Simulation summary

## amorphous In-Ga-Zn oxide (In:Ga:Zn = 1:2:1), O atom (bonded to 1 In, 1 Ga and 2 Zn at 1.92 to 2.19 Å), defect-free, quenched sample 6
r²SCAN with semicore states results
remark: such values missed their lab check; a learned potential made the glass
oxygen-17 quadrupolar coupling C_Q: -1.88 MHz

## interstitial oxygen near the interface between amorphous HfO₂ and the underlying amorphous In₂O₃, 2.5 Å into the amorphous HfO2 from interface 1, bonded to 2 Hf + 1 O at charge +2, bonded to 3 Hf at charge -2
hybrid DFT (HSE06) results
remark: one site in one model; a metastable level; this method missed its lab check; includes rebonding
E − E_V of amorphous In₂O₃ for the vertical +1 → 0 transition: 2.37 eV
ionic relaxation energy in charge state 0 after a vertical transition from charge state +1: 1.74 eV
ΔQ (+1/0): 18.5 amu^½ Å